DFT results

[rev-vdW-DF2//r2SCAN+rVV10] fluorinated monoclinic HfO2(-111), with 18.3 F per nm², ligand transfer F* + AlCl(CH3)2 → Cl* + AlF(CH3)2, which hands Cl to a top Hf atom (originally bonded to 5 F and 3 O), 1.31 nm² cell (remark: r2SCAN+rVV10 missed its lab check on barriers; a lower path may exist; the starting site has a lower form; the surface is metastable, as it has a lower form): activation energy Ea, referenced to the adsorbed state = 0.75 eV, ΔETS (relative to the separated reactants) = -0.41 eV, activation energy of the reverse reaction, measured from the adsorbed products = 0.32 eV
[ωB97M-V/SMD//B3LYP-D4 with no outer waters] formation of [RuO2F2(H2O)] and H2O from [RuO2F(OH)(H2O)] and HF in aqueous solution (remark: not checked against measurements, and ωB97M-V/SMD's mean absolute error on binding constants is 8.1 log units): decadic logarithm of Keq at 25 °C = -0.5, ΔG° of reaction at 25 °C = 2.9 kJ mol⁻¹
[PBE0-D3(BJ)] gas-phase reaction TiCl(OiPr)3 → Ti(OiPr)3 + Cl: Ti-Cl bond length to the leaving ligand in the reactant = 2.245 angstrom, sum of Wiberg-Mayer bond orders to the leaving ligand = 0.83, k_rel (relaxed force constant) of the bond undergoing dissociation = 208 N/m, Bader charge of the leaving ligand in the reactant = -0.66 e, vertical electronic dissociation energy (unrelaxed fragments) = 472 kJ mol⁻¹
[r2SCAN on r2SCAN+rVV10 geometries] gaseous trimethylaluminium dimer (Al2Me6), C atom (bonded to 3 H and Al; one of 4 alike), free gas-phase molecule: ground-state QTAIM charge of C = -0.63 e, Bader charge on C in the core-hole state, including the charge of the hole = -1.33 e
[HSE06 hybrid DFT] α-Al2O3 (R-3c), Zr on Al's site, charge 0, spin 1/2, about C1 symmetry, nucleus: Al with 6 O at 1.83 to 1.98 Å, 3.64 Å from the atom with the most spin (remark: the isotropic part lacks core polarization): smallest-magnitude principal value of the ²⁷Al hyperfine tensor = 17.2 MHz, intermediate-magnitude principal component of A(²⁷Al) = 17.4 MHz, largest-magnitude principal component of A(²⁷Al) = 20.1 MHz
[r2SCAN+rVV10] clean (110) surface of tungsten, reaction MoCl5 → MoCl4* + Cl* at a full inhibitor layer of pyrrole (bound by pyrrole → C4H4N* + ½ H2; 4.7 per nm²), A = 1.48 nm² per cell (remark: not checked against measurements): reaction energy from the separated reactants to the adsorbed products = -1.41 eV
[PBEsol ΔSCF on r2SCAN+rVV10 geometries] amorphous SiO2 with 4.1 OH groups/nm², surface O atom (bonded to Si, and to Al of the adsorbate; 0.1 Å below the adsorbate-free surface's top heavy atom) beside reacted AlEt3 (split into C4H10Al (on O) and C2H5 (on Si)), areal coverage of 0.69 per square nanometer (remark: its lab check passed, but had no case like this; one small patch, and a learned potential made the glass; the surface is metastable, as it has a lower form; other products may be lower): O 1s core-level binding energy (CLBE, from the surface's pre-adsorption vacuum level, aligned to one measured peak) = 537.10 eV, XPS chemical shift of O 1s from the substrate component = -1.06 eV
[DFT (PBEsol)] non-polar orthorhombic (Pbcn) Hf0.5Zr0.5O2 with Ti on 6.25% of the cation sites, clamped to the polar phase's (001) plane at -2% biaxial strain, in its own lowest orientation, one quasi-random Hf15Zr15Ti2O64 cell (remark: not checked against measurements): total energy relative to the ferroelectric orthorhombic (Pca2_1) film = 29.4 meV per formula unit
[harmonic transition-state theory on optB88-vdW//rev-vdW-DF2] Al(CH3)3Cl* + MoOCl2* → Al(CH3)2Cl* + MoO(CH3)Cl2* on Mo(110) (remark: the same calculation in rev-vdW-DF2 missed its lab check on barriers; a bond is so stretched that an adsorbate may be little more than its pieces; close to its periodic image, so may depend on the cell's size; a lower path, on which other bonds change too, may exist; only an estimate, as no saddle converged): base-10 logarithm of the per-site reverse rate constant in s⁻¹ at 300 °C and unit coverages = 2.9
[rev-vdW-DF2//r2SCAN+rVV10] Si(100)(2×1)-Cl, one Cl atop each dimer atom, etch step (*Si)2SiCl2 + HCl(g) → (*Si)SiCl3 + *SiH (HCl breaking the Si-Si back bond; once the site has reacted with 1 HCl), surface area of 1.18 nm² per cell (remark: not checked against measurements; includes the strain of a crowded layer): initial-state adsorption energy E_ads (negative values indicate binding) = -0.17 eV, ΔE from the separated reactants to the product = -0.50 eV
[rev-vdW-DF2//r2SCAN+rVV10] otherwise H-covered Si(001) with a (2×1) reconstruction, reaction SiHCl3(g) → SiHCl2* + Cl* (dissociative adsorption; SiHCl2 goes to the Ge atom and Cl to the Si atom) at the two atoms of one dimer (bare Si and bare Ge), A = 2.36 nm² per surface cell (remark: r2SCAN+rVV10 missed its lab check on barriers): Ea (relative to the adsorbed state) = 0.27 eV, energy of the transition state above the separated reactants = -0.12 eV, activation energy for the back reaction = 1.85 eV, Ea,overall (largest energy increase from any state to a later one) = 0.27 eV
[RPBE//rev-vdW-DF2] dissociation of adsorbed CH3CHC into adsorbed CH2CHC and H on Ir(111) (remark: not checked against measurements): reaction energy relative to isolated adsorbed species, without coadsorbate interactions = 0.27 eV
[RPBE//r2SCAN+rVV10] Cu(111) + adatom, reaction Cu* + 2 HCl(g) + NH3(g) → CuCl2(NH3)(g) + H2(g) at the added Cu atom (originally bonded to 3 Cu), surface area of 1.37 nm² per cell (remark: not checked against measurements): overall reaction energy per atom removed = -0.58 eV
[HSE06 ΔSCF on r2SCAN geometries] a-InGaZnO4 obtained at a quenching rate of 270 K ps⁻¹, Zn atom (neighbours O at 1.79, 1.84 and 2.07 Å; nearest metal In at 2.94 Å; 2.11 Å from the defect) at an O vacancy (charge +2; the missing O was bonded to 1 In, 1 Ga and 1 Zn; nearest metals Zn at 2.1 Å, In at 2.5 Å, Ga at 3.0 Å, Ga at 3.1 Å and Ga at 3.5 Å) (remark: not checked against measurements; a learned potential made the glass; without the cell's charged background, about 0.2 eV higher per unit of positive charge): Zn 2p binding energy relative to the average for zinc in the defect-free film = 0.93 eV
[ωB97X-D3(BJ)] gaseous TiCp(OMe)2⁺, singlet, cation of: (cyclopentadienyl)dimethoxotitanium: center-to-ligand d_min(Ti–C) = 2.299 angstrom, longest Ti–C distance from the central atom to a ligand = 2.324 angstrom, central atom–ligand distance d(Ti–O) = 1.738 angstrom, smallest Cp–Ti–O bond angle = 122 deg, maximum Cp–Ti–O angle = 125 deg, angle O-Ti-O = 113 deg
[HISS] Ga dangling-bond centre with two As and one O neighbours near the interface of Al2O3 and cation-terminated In0.5Ga0.5As(001), 0.5 Å into the In0.5Ga0.5As from interface 1, the upper cation-terminated (001) face of In0.5Ga0.5As against Al2O3, total charge +1, reaction: Ga-H → bare Ga + H in a nearby bond (remark: one path at one site in one model; the bonds that change differ from those named; a higher saddle may be missing; not checked against measurements): barrier height for the reverse reaction = 1.06 eV
[HSE06 on r2SCAN geometries] amorphous form of Ga2O3, Ga atom (bonded to 5 O; 2.70 Å from the defect) at interstitial H (charge -1; as a hydroxyl; nearest metals Ga at 2.5 Å, Ga at 2.5 Å, Ga at 2.6 Å, Ga at 2.7 Å and Ga at 2.7 Å) (remark: such values missed their lab check; a learned potential made the glass; metals trap two of the electrons, and in HSE06 such forms are almost never as stable as charge +1; includes a lasting rearrangement of the glass): ⁷¹Ga quadrupolar coupling constant C_Q = 10.1 MHz
[ωB97X-D3(BJ)] gaseous SiFBr3⁻, doublet, anion of: tribromofluorosilane: max. bond angle Br-Si-F = 102 deg
[r2SCAN meta-GGA] CuAl2 (I4/mcm), freestanding 0.57-nm-thick (110)-oriented thin film, 5-atomic-layer slab with two Al-terminated surfaces, each cleaved 1.35 Å above the underlying Al layer, top side carrying an ordered F adlayer of 4.9 × 10¹⁴ atoms/cm²: DOS(EF) normalised by the number of atoms in the conductor = 0.404 states/(eV atom)
[PBE0-D3(BJ)//ωB97X-D3(BJ)] gaseous CdCl2, name: cadmium dichloride (remark: not checked against measurements): IE_ad = 11.09 eV, vertical electron affinity (VEA) = 0.64 eV, adiabatic electron affinity = 1.53 eV, vertical detachment energy (VDE) of the anion = 2.61 eV
[r2SCAN meta-GGA] TiB2 (P6/mmm), V_Ti–O complex, O in 2-fold B coordination (remark: not checked against measurements): binding energy Eb between the vacancy and the O interstitial (zero-point vibrations omitted, positive if binding is favourable) = 1.98 eV, interstitial O–vacancy binding energy including zero-point energy (positive = attractive) = 2.01 eV
[r2SCAN ΔSCF] a-In–Ga–Zn–O with cation ratio In:Ga:Zn = 1:1:4, O atom (neighbours Zn at 1.92 Å (which has 4 O), Zn at 1.97 Å (4 O), Zn at 1.98 Å (4 O), Zn at 1.99 Å (4 O)), pristine, quenched model 2 (remark: not checked against measurements; a learned potential made the glass): O 1s binding energy relative to the average for oxygen in the defect-free film = 0.06 eV
[r2SCAN+rVV10] pristine ruthenium (0001) substrate, Si atom (in C2H6Si; bonded to 2 C, and to 3 Ru of the surface) of the adsorbed product of the step SiMe3* → SiMe2* + Me* (earlier: SiMe3(NMe2) dissociates at its bond to NMe2), areal coverage of 0.99 per square nanometer (remark: the product may have lower forms): shortest Si-C bond distance = 1.89 angstrom, max. Si-C bond distance = 1.93 angstrom, d_min(Si_ads–Ru_surf) = 2.37 angstrom, length of the longest bond from silicon to surface ruthenium = 2.64 angstrom, vertical position with respect to the top non-H surface atom prior to adsorption = 1.9 angstrom
[RPBE + transition-state theory with a kT/h prefactor] C DB with three Si nearest neighbours near the interface of SiO2/4H-SiC, polar faces, 0.8 Å into the 4H-SiC from interface 2, the C face, (000-1), of 4H-SiC against SiO2, total charge 0, reaction: C-H + H2O → C-OH + H2 (remark: one path at one site in one model; not checked against measurements): log10(k_forward [s⁻¹]), ZPE included, at 125 °C = -34.5, log10(k_forward [s⁻¹]), ZPE included, at 400 °C = -14.9, log10 kr (s⁻¹, ZPE-corrected, T = 125 °C) = -9.6, log10 kr (s⁻¹, ZPE-corrected, T = 400 °C) = -0.2